Simulation summary

crystal  space group  functional  shear modulus [GPa]  Young's modulus [GPa]
Ir2Pb2O7  Fd-3m  DFT-r2SCAN  105  263
Mo2V2C3  C2/m  DFT-r2SCAN  166  409
AlMgSi  Pnma  DFT-r2SCAN  35  91
Ce2Co3Ru  R-3m  DFT-r2SCAN  28  78